DFT results

Crystal, System, Functional, Remark, Result
CH2C(O)CHCHCHCH* + O* -> CH2C(O)CHCCHCH* + OH* on Rh (111), -, rev-vdW-DF2, not checked against measurements, ΔE_rxn (species adsorbed separately) 0.22 eV
Si vacancy near the interface of coherently strained Si0.75Ge0.25 on a Si(001) substrate, "distance into Si0.75Ge0.25 from interface 1: 0.7 Å, first coordination shell of 1 Ge and 3 Si", DFT-HSE06, one site in one model; this method missed its lab check, "Et − Ev (-1/-2), Si 0.95 eV; energy from the -1/-2 defect level up to the conduction band minimum of silicon 0.17 eV"
5-cation-layer unsupported (110) slab of polar Pmn2_1 HfO2, "indexed with a = 3.4 Å, b = 5.1 Å, c = 3.8 Å, clean slab biaxially strained by +1.5%", one-shot HSE06 on r²SCAN+rVV10 orbitals and geometries, not checked against measurements; the k-mesh can miss a band edge, E_vac − E_VBM averaged over both surfaces 7.89 eV; EA (average of both surfaces) 2.60 eV; computed VBM–CBM gap (counting any surface states) 5.29 eV
"reaction [In(OH)3–NH2]⁻(aq) + H3PO4(aq) (In–N cleavage, cluster model of InN in alkali)", "with 3 extra explicit water molecules and 1 M etchant, route where the new group first attaches to the metal", B3LYP-D4/C-PCM, "this method missed its lab check; the metal has fewer neighbors than in many solids, so may react far more easily than its film; the metal may hold too few waters; ωB97M-V's barriers on metals are below measured ones", Gibbs free energy increase at 25 °C between the two points that define the ωB97M-V barrier 53.0 kJ mol⁻¹